{"compound": "MgZnSe2", "space_group": "P3m1", "system": "-1.6% biaxial strain parallel to (0001)", "method": "PBE0@PBE", "calculated bandgap energy [eV]": 3.42}